Simulation summary

## TiSi (Pnma, orthorhombic), interstitial C (C_{i}) diffusion, fastest direction: [010], at 1 bar CH4 and 1 bar H2, dilute limit, compound formation neglected
r2SCAN+rVV10 + harmonic transition-state theory on rescaled r2SCAN geometries and vibrations results
remark: not checked against measurements; reaching this path from the most stable site may cost more
log10 P (permeability in atoms/m/s, T = 100 °C): -26.6
log10 P (permeability in atoms/m/s, T = 400 °C): -2.6
log10 P (permeability in atoms/m/s, T = 800 °C): 8.9

## HfO2(-111) (monoclinic, fluorinated surface, 18.3 F/nm²), ligand transfer F* + AlCl(CH3)2 → Cl* + AlF(CH3)2, which hands Cl to a top Hf atom (originally bonded to 5 F and 3 O), 1.31 nm^2 surface supercell
r2SCAN+rVV10 results
remark: not checked against measurements; the starting site has a lower form; the surface is metastable, as it has a lower form
pre-reaction adsorption energy, negative for a bound state: -1.47 eV
energy change from the separated reactants to the products as adsorbed, desorption not included: -1.05 eV

## SiMe3(NMe2) adsorbed on amorphous Al2O3 with 7.2 F per nm², coverage 0.90 × 10¹⁴ cm⁻², molecular state
r2SCAN+rVV10 results
remark: one small patch, and a learned potential made the glass; the surface is metastable, as it has a lower form; a bond of the surface opens
deformation energy of the surface: 1.07 eV
molecular deformation energy on adsorption: 0.42 eV
E_int between the deformed adsorbate and surface: -3.39 eV
change in nonlocal dispersion energy on adsorption: -0.49 eV

## reaction of H3O⁺(aq) with the SiCN model cluster Si(OH)3-NHSi(CH3)3 that hydrolyzes the Si–N bond, explicit solvation by 3 further H2O, 1 mol dm⁻³ etchant, by an associative mechanism
PBE0-D3(BJ)/SMD//B3LYP-D4 results
remark: this method missed its lab check; ωB97M-V's Si-N barriers are far below those from measured etch rates
free energy of activation ΔG_act (25 °C, max. rise from reactants or any prior minimum): 41.4 kJ mol⁻¹
log10 of the reaction rate per bond in 1/s from the Eyring equation at 25 °C with 1 M etchant: 5.5

## gas-phase dissociative ionization e⁻ + Sn(NEtMe)3 → Sn(NEtMe)2⁺ + NEtMe + 2 e⁻
ωB97M-V//ωB97X-D3(BJ) results
remark: not checked against measurements
thermodynamic threshold energy at 0 K: 7.74 eV

## reaction C6H6* → cyclo[CCHCHCHCHCH]* + H* on Si-terminated tetragonal MoSi2(112)
harmonic transition-state theory on optB88-vdW//rev-vdW-DF2 results
remark: the same calculation in rev-vdW-DF2 missed its lab check on barriers
log10 k_f(200 °C) in s⁻¹: 1.9
log10 k_f(300 °C) in s⁻¹: 4.2
log10 k_f(400 °C) in s⁻¹: 5.7
log10(k_rev/s⁻¹) at 300 °C, per site at unit coverages: -1.4
base-10 logarithm of the reactive sticking coefficient at 300 °C: -5.7

## bare Cu(111) versus methylated amorphous SiO2 (a model of SiOCH), with 2.8 Si-CH3 and 1.4 OH per nm², initial uptake of bis(ethylcyclopentadienyl)ruthenium after the inhibitor 1,3-dimethylimidazol-2-ylidene (100 Pa; a layer with a one-molecule gap in each cell wherever it stays), precursor at 10 Pa
transition-state theory on r2SCAN+rVV10 (no better than guessing on published processes) results
remark: this method missed its lab check on sticking probabilities; first steps on ideal surfaces, not a film's selectivity; one patch of a glass that a learned potential made; the slab may have a lower form; this approach missed its lab check on selectivity; uptake on Cu(111) is rough; uptake on SiOCH may be too high
log10 of the relative uptake rate on Cu(111) versus SiOCH at 250 °C: 7.4
log10 of the relative uptake rate on Cu(111) versus SiOCH at 350 °C: 5.5

## a-SiO2 with a surface OH coverage of 4.1 per nm², methylsilane adsorbed, 1.45 nm² slab cell, gas phase at 10 Pa
transition-state theory on r2SCAN+rVV10 results
remark: not checked against measurements; one patch of a glass that a learned potential made; the slab has a lower form
log10 θ_eq of the intact molecule at 250 °C, neglecting reactions: -6.9

## C15 ZrMo2 (Fd-3m)
r2SCAN results
remark: not checked against measurements
percentage Zr s character of the projected density of states at the Fermi level: 1 %
Zr p-state weight in the summed PDOS at E_F: 2 %
percentage Zr d character of the projected density of states at the Fermi level: 30 %
percentage Mo s character of the projected density of states at the Fermi level: 8 %
Mo p-state weight in the summed PDOS at E_F: 6 %
percentage Mo d character of the projected density of states at the Fermi level: 54 %

## InGaZnO4 in the amorphous phase, Zn atom (bonded to 4 O; 3.13 Å from the defect) at an O vacancy (charge 0; the missing O was bonded to 3 In and 1 Zn; nearest metals In at 1.5 Å, In at 2.0 Å, In at 2.4 Å, Zn at 2.5 Å and Zn at 3.1 Å)
LAK on r2SCAN geometries results
remark: such values missed their lab check; a learned potential made the glass
zinc-67 quadrupolar coupling C_Q: -16.7 MHz

## gas-phase reaction SiF3(NC4H8) → SiF3 + NC4H8, NC4H8: pyrrolidino
CCSD(T)//PBE0-D3(BJ) results
remark: not checked against measurements
BDE at 298 K: 440.7 kJ mol⁻¹

## Pb adatom on a free-standing 1H-TaS2 monolayer containing a single top-layer S vacancy
rev-vdW-DF2 results
remark: the same calculation in r2SCAN+rVV10 missed its lab check
adsorption energy at the most stable site, relative to the isolated atom (positive = bound): 3.48 eV
E_TS − E_free atom for penetration through the sheet: 2.32 eV
relative energy of the deepest site (zero: Pb atom in its bulk): -0.33 eV
E_TS for penetration vs. bulk Pb: 5.47 eV
energy relative to an adatom on the pristine sheet at its deepest site: 0.30 eV
transition-state energy of through-layer migration, adatom on the pristine layer as reference: 6.10 eV

## bare C54-TiSi2(001), etch step CH3Cl(g) → CH3 (on 1 Ti) + Cl (on 1 Ti) (CH3Cl breaking its C-Cl bond), 1.57 nm² cell
r2SCAN+rVV10 results
remark: the surface is metastable, as it has a lower form
ZPE contribution to the adsorption energy of the unreacted adsorbed state: 0.03 eV
zero-point vibrational energy correction to the reaction energy, separated reactants to product: -0.08 eV

## amorphous phase of In-Ga-Zn-O with 5:1:6 cation stoichiometry, O atom (neighbours Zn at 1.95 Å (which has 4 O), Zn at 1.98 Å (4 O), Zn at 1.99 Å (3 O), Zn at 2.00 Å (4 O); 2.34 Å from the defect) at an O vacancy (charge 0; the missing O was bonded to 1 In and 3 Zn; nearest metals In at 1.5 Å, Zn at 1.8 Å, Zn at 1.9 Å, Zn at 2.6 Å and Zn at 3.0 Å)
r2SCAN results
remark: not checked against measurements; a learned potential made the glass; with the core hole its sign may differ
initial-state O 1s binding energy relative to the average for oxygen in the defect-free film: 0.47 eV
initial-state oxygen 1s core-electron binding energy minus that of the same atom without the defect: 0.42 eV

## interstitial C near the interface of SiO2 on the polar faces of 4H-SiC, 6.8 Å into the 4H-SiC from interface 1, the Si face, (0001), of 4H-SiC against SiO2, bonded to 1 C + 2 Si at charge +2, bonded to 1 C + 3 Si at charge -2
HSE06 results
remark: one site in one model; a lower state of another sort isn't counted; this method missed its lab check
E(+2/+1) − E_V in terms of the 4H-SiC valence band edge: 0.96 eV
(+2/+1) level below E_C of 4H-SiC: 2.17 eV
(+2/+1) charge transition level above the VBM of amorphous SiO2: 3.03 eV
E_c − E(+2/+1), amorphous SiO2: 4.44 eV

## SiH2I/NiSi(111) (Ni/Si termination, Cp precoverage 1.9 nm⁻²), cell cross-section 1.54 nm^2
rev-vdW-DF2 results
remark: this method missed its lab check on clean surfaces
formation energy (gas-phase references: SiH4, HI, H2): -1.90 eV

## normal Ga-O bond near the interface of a-Al2O3 on a-In3GaZn2O8, 0.4 Å into the amorphous Al2O3 from interface 1, total charge 0, reaction: Ga-O + HF → Ga-F + H-O
r2SCAN + harmonic transition-state theory results
remark: one path at one site in one model; the end is hardly a minimum; only H's modes are counted, with one too many at the saddle; no tunnelling; not checked against measurements
reverse H/D kinetic isotope effect at 125 °C: 1.1
reverse H/D kinetic isotope effect at 400 °C: 1.1

## SiH2(CH3)2 on the (111) surface of copper
rev-vdW-DF2 results
shortest Si–Cu bond length between adsorbate and surface: 2.52 Å
shortest H–Cu bond length between adsorbate and surface: 1.64 Å
internal C-Si bond length of the adsorbate: 1.88 Å
internal Si-H bond length of the adsorbate: 1.63 Å

## the gas-phase ion-pair formation e⁻ + GaEt → Ga⁺ + C2H5⁻ + e⁻
ωB97M-V//ωB97X-D3(BJ) results
remark: not checked against measurements
thermodynamic threshold energy at 0 K: 8.55 eV

## pseudomorphic Nb/TaC(100) with a clean substrate surface
rev-vdW-DF2 results
remark: the same calculation in r2SCAN+rVV10 missed its lab check on wetting; a stack has a lower form in a 2×2 cell
energy per atom to add ML 2, referenced to strain-free bulk metal: 0.18 eV
energy per atom to add ML 3, referenced to strain-free bulk metal: -0.23 eV

## second transition state in the aqueous cleavage of the Si-Si bond of Si(SiH3)2(OH)-SiH3 (a cluster model of silicon) by HF, 4 further explicit waters, etchant at 1 mol/L, associative path; at this point: Si-Si breaks
ωB97M-V/SMD//B3LYP-D4 results
Wiberg bond index of the Si–Si bond to the leaving group: 0.15
q_IAO(central Si): 1.07 e
IAO atomic charge on the departing Si atom: -0.24 e

## gas-phase dissociative ionization e⁻ + HfMe(OMe) → HfMe⁺ + OCH3 + 2 e⁻
PBE0-D3(BJ)//ωB97X-D3(BJ) results
remark: not checked against measurements
thermodynamic threshold energy at 0 K: 11.32 eV

## SOCl2 on (2×1) Si0.5Ge0.5(100) with the dimer dangling bonds saturated by hydrogen, one H per dimer atom, coverage 0.82 per nm², reacted: split into SOCl (on Si) and Cl (on Ge), 1 S-Cl bond opened
ωB97M-V//r2SCAN+rVV10 results
remark: not checked against measurements; one random arrangement of the alloy; other products may be lower
adsorption energy of the reacted state relative to the gas-phase molecule (negative if exothermic): -2.15 eV

## pristine Ir(111), C atom (bonded to H, 2 C and Pt, and to Ir of the surface) of intact adsorbed Pt(MeCp)Me3, surface coverage 0.98 nm⁻²
PBEsol ΔSCF on r2SCAN+rVV10 geometries results
remark: not checked against measurements
core-level C 1s binding-energy shift (relative to C bonded to H, 2 C and Pt in gaseous Pt(MeCp)Me3, 1.41, 1.43 and 2.33 Å from its heavy neighbours, after adding the adsorbate-free surface's work function): -0.30 eV

## the gas-phase dissociative ionization e⁻ + Ge(CH2Ph)Cl3 → Ge(CH2Ph)Cl2 + Cl⁺ + 2 e⁻
PBE0-D3(BJ)//ωB97X-D3(BJ) results
remark: not checked against measurements
thermodynamic threshold energy at 0 K: 16.87 eV

## gas-phase protolysis IrCp(CO)2 + HCl → IrCl(CO)2 + CpH
ωB97M-V//ωB97X-D3(BJ) results
remark: this method missed its lab check on transition metals' reaction enthalpies
enthalpy of reaction at 298 K: 104.6 kJ mol⁻¹
reaction free energy ΔG at 100 °C and 1 bar: 87.7 kJ mol⁻¹
reaction free energy ΔG at 200 °C and 1 bar: 83.3 kJ mol⁻¹
reaction free energy ΔG at 300 °C and 1 bar: 79.0 kJ mol⁻¹
reaction free energy ΔG at 400 °C and 1 bar: 75.0 kJ mol⁻¹

## tetragonal (P42/nmc) phase of Hf0.75Zr0.25O2 doped with Al on 12.5% of cation sites, with 3.12% of the O sites vacant for charge compensation, stress-free, Hf21Zr7Al4O62 SQS supercell, one configuration
r2SCAN+rVV10 results
remark: not checked against measurements; the tetragonal cell is distorted, and is tetragonal only on average
mean electronic dielectric constant: 4.58

## a Ga dangling bond (backed by three N) with added O near the interface of SiO2 on the polar faces of GaN, 0.6 Å into the GaN from interface 1, the Ga face, (0001), of GaN against SiO2
HSE06 results
remark: one site in one model; a metastable level; a lower structure may be missing; the passivant also bonds to other atoms; this method missed its lab check
E_t − E_v (0/-1), GaN: 0.96 eV

## Si(CH3)2(OC(CH3)(CHC(CH3)(O)))* → acac* + Si(CH3)2* on Ni(111), acac: acetylacetonate
harmonic transition-state theory on rev-vdW-DF2 results
remark: this method missed its lab check on barriers
log10 k_f(200 °C) in s⁻¹: 7.3
log10 k_f(300 °C) in s⁻¹: 8.4
log10 k_f(400 °C) in s⁻¹: 9.1
log10(k_rev/s⁻¹) at 300 °C, per site at unit coverages: 10.3

## monoclinic ZrO2 (P21/c), Bi on Zr's site, charge -1
r2SCAN results
remark: such values missed their lab check, which had only other elements
Zr 3d initial-state CLS (binding-energy scale, perfect-crystal reference) of one atom at a distance of 3.4 Å from the defect centre: -0.21 eV
initial-state Zr 3d core-level binding energy shift relative to the pristine crystal, averaged over 3 atoms at 3.5 Å from the defect center (lower value of 2 inequivalent site types at that distance): -0.22 eV
initial-state Zr 3d core-level binding energy shift relative to the pristine crystal, averaged over 2 atoms at 3.5 Å from the defect center (higher value of 2 inequivalent site types at that distance): -0.17 eV
Zr 3d initial-state CLS (binding-energy scale, perfect-crystal reference) of one atom at a distance of 3.6 Å from the defect centre: -0.20 eV
Zr 3d initial-state CLS (binding-energy scale, perfect-crystal reference) of one atom at a distance of 4.0 Å from the defect centre: -0.25 eV

## CoSi (P213), Sn on Si's site
r2SCAN results
remark: not checked against measurements
E_f − E_f,min for Sn sites, Co-rich limit bounded by zero native defect formation energy: 0.00 eV
E_f − E_f,min for Sn sites, Si-rich limit bounded by zero native defect formation energy: 0.00 eV
formation energy above that of the most favorable Sn site, for chemical potentials at the middle of their allowed range: 0.00 eV

## gas-phase dissociation Bi(OMe)3⁻ → Bi(OMe)2⁻ + OCH3
ωB97M-V//ωB97X-D3(BJ) results
remark: not checked against measurements
dissociation energy at 0 K: 1.91 eV